TiNb3C2 (space group P3m1); PBEsol+DMFT; largest lasting moment of a d shell in the paramagnet: 0.092 μB; largest instantaneous moment of a d shell: 1.696 μB; mass enhancement of the quasiparticles: 1.092